Compound; System; Functional; Cl-H distance at the transition state (a bond that the reaction forms) [Å]; Sn-H distance at the transition state (a bond that the reaction breaks) [Å]; Ge-Cl distance at the transition state (a bond that the reaction breaks) [Å]; Lower bound on the transition state's imaginary frequency [cm-1]
otherwise adsorbate-free Ge(001)-(2×1); reaction Cl* + H* → HCl(g) (recombinative desorption) at facing atoms of two dimer rows (Ge-Cl and Sn-H), 2.56 nm² surface cell; r2SCAN+rVV10; 1.58; 2.06; 2.54; 619